Computed values

Crystal & System & Theory & Remark & Result \\
\hline
near-interface regular Zr–O bond, a-ZrO$_2$ on a-SiO$_2$ & 2.1 Å into the amorphous ZrO2 from interface 1, total charge 0, reaction: Zr-O + H2O → Zr-OH + H-O & r2SCAN+rVV10 & one path at one site in one model; the bonds that change differ from those named; an end point may not be fully relaxed; may include a change elsewhere in the stack; not checked against measurements & energy of the initial state with respect to the neutral site plus free H$_2$O -0.85 eV \\
a regular Si-O bond near the interface of amorphous SiO2 on amorphous InGaZnO4 (model 2) & 2.1 Å into the amorphous SiO2 from interface 1, total charge 0, reaction: Si-O + H2O → Si-OH + H-O & hybrid DFT (HSE06) & one path at one site in one model; may include a change elsewhere in the stack; not checked against measurements & energy of the initial state with respect to the neutral site plus free H$_2$O 0.08 eV; saddle-point energy relative to the neutral site and H$_2$O at infinite separation 1.69 eV; E$_{FS}$ relative to neutral site + H$_2$O(g) 0.64 eV \\
regular near-interfacial C-C bond in SiO$_2$-on-4H-SiC model 4 (polar basal planes) & 1.1 Å into the 4H-SiC from interface 1, the Si face, (0001), of 4H-SiC against SiO2, total charge 0, reaction: C-C + H2O → C-OH + H-C & hybrid DFT (HSE06) & one path at one site in one model; not checked against measurements & energy of the initial state with respect to the neutral site plus free H$_2$O 0.29 eV; saddle-point energy relative to the neutral site and H$_2$O at infinite separation 3.79 eV; E$_{FS}$ relative to neutral site + H$_2$O(g) 1.86 eV \\
oxygen vacancy (V_O) in the vicinity of the GeO$_2$/Ge(001) interface & 0.6 Å into the amorphous GeO2 from interface 1, total charge 0, reaction: Ge-Ge + H2O → Ge-OH + H-Ge & DFT (r2SCAN) & one path at one site in one model; an end point may not be fully relaxed; may include a change elsewhere in the stack; the path dips below its start; not checked against measurements & energy of the initial state with respect to the neutral site plus free H$_2$O -0.06 eV \\